First-principles data

(2×1)-reconstructed Si(100) with OH/H-capped dimers (one of each per dimer, every OH on the same side of the row) after OH→Cl exchange of 3.4 per nm², removal of one surface atom as SiCl2(g), 1.18 nm² surface cell | r²SCAN+rVV10 (remark: not checked against measurements; an upper bound) | lowest-energy removal cost among the sites examined, any ligands taken off the surface 5.72 eV